Calculated properties

Rb₂NiCl₅ in No. 107, (100) facet, t_film = 7.0 Å
functional: r²SCAN+rVV10
total magnetic moment per atom: 0.12 μ_B/atom